Computed values

the gas-phase ion-pair process e⁻ + WCl4(OH) → WCl4⁺ + OH⁻ + e⁻ was studied in B2GP-PLYP-D3(BJ)//ωB97X-D3(BJ) (remark: not checked against measurements), where its thermochemical threshold energy at 0 K equals 9.85 eV.

the gas-phase dissociative ionization e⁻ + NiCpH → NiH⁺ + Cp + 2 e⁻ was studied in PBE0-D3(BJ)//ωB97X-D3(BJ) (remark: not checked against measurements), where its thermochemical threshold energy at 0 K equals 11.31 eV.

Within ωB97M-V//ωB97X-D3(BJ), the gas-phase dissociative ionization e⁻ + ZrCpF → ZrCp⁺ + F + 2 e⁻ (remark: not checked against measurements) is found to have a thermochemical threshold energy at 0 K of 12.28 eV.

the gas-phase ion-pair formation e⁻ + Te(vinyl)Cl → TeCl⁻ + C2H3⁺ + e⁻ was studied in ωB97M-V//ωB97X-D3(BJ) (remark: not checked against measurements), where its thermochemical threshold energy at 0 K equals 8.73 eV.

the gas-phase dissociative electron attachment e⁻ + AsH2(NHtBu) → AsH(NHtBu) + H⁻ was studied in CCSD(T)//ωB97X-D3(BJ) (remark: not checked against measurements), where its thermochemical threshold energy at 0 K equals 2.14 eV.

electron-impact cracking of CH2FCF2 gas to C2HF3⁺ + H + 2e⁻ (parent molecule: 1,1,2-trifluoroethyl radical) was studied in r2SCAN-D4//ωB97X-D3(BJ) (remark: not checked against measurements), where its thermochemical threshold energy at 0 K equals 11.62 eV.

Within B2GP-PLYP-D3(BJ)//ωB97X-D3(BJ), the gas-phase dissociative electron attachment e⁻ + AlH2(tBu) → AlH2 + tBu⁻ (remark: not checked against measurements) is found to have a thermochemical threshold energy at 0 K of 3.00 eV.

the gas-phase dissociative ionization e⁻ + SiF4(PMe3) → SiF4 + PMe3⁺ + 2 e⁻ was studied in r2SCAN-D4//ωB97X-D3(BJ) (remark: not checked against measurements), where its thermochemical threshold energy at 0 K equals 7.80 eV.